DFT results

At the PBEsol ΔSCF on r2SCAN+rVV10 geometries level, a surface Ir atom (bonded to O and 9 Ir, and to In of the adsorbate; 1.2 Å below the adsorbate-free surface's top heavy atom; one of 3 alike) beside intact adsorbed InCl3 on Ir(111)-(2×2) with 0.25 ML of O in fcc sites (coverage 0.98 per nm²) (remark: its lab check passed, but had no case like this; partly dissociated, with a bond stretched by over 18%) shows an Ir 4f7/2 core-level binding energy relative to EF (calibrated against one experimental peak) of 60.65 eV and an Ir 4f7/2 BE shift from the substrate signal of -0.16 eV.